compound & case & method & remark & result \\
\hline
silanol-terminated SiO₂(101) in the α-cristobalite structure, αOH = 4.9 OH/nm² (single silanols only) & reaction O-SiHCl2* + H2O + H2O → O-SiHCl(OH)* + HCl + H2O (co-reactant's ligand exchange; following O-H* + SiHCl3 → O-SiHCl2* + HCl; the grafted Si is bonded to one O of the surface), slab model with a 1.63 nm² lateral cell & ωB97M-V//r2SCAN+rVV10 with a CCSD(T) cluster correction & not checked against measurements & co-adsorption energy of both molecules before reaction (negative if bound) -1.18 eV; reaction energy (from the separated reactants to the separated products) -0.37 eV; reaction energy (from the separated reactants to the adsorbed products, before desorption) -1.10 eV; desorption energy of both gaseous products 0.73 eV \\
Si(100)-(2×1):H with one H on each dimer atom & etch step (*Si)2(*SiH)SiH + HF(g) + H2O(g) → (*Si)2SiHF + *SiH2 + H2O(g) (HF breaking the Si-Si dimer bond, with H2O as the proton's relay), periodic surface cell, 1.18 nm² in area & HSE06-D3(BJ)//r2SCAN+rVV10 & not checked against measurements & co-adsorption energy of both molecules before reaction (negative if bound) -0.63 eV; reaction energy (from the separated reactants to the separated products) -1.08 eV; reaction energy (from the separated reactants to the adsorbed products, before desorption) -1.30 eV; desorption energy of the gaseous product 0.21 eV \\